DFT results

Mg4Te2SeS in I-42m by r²SCAN+rVV10 → modulus of rigidity (G) 16 GPa, Young's modulus of elasticity 42 GPa
Lu3NbO7 in #20 by DFT (r2SCAN) → modulus of rigidity (G) 86 GPa, Young's modulus of elasticity 218 GPa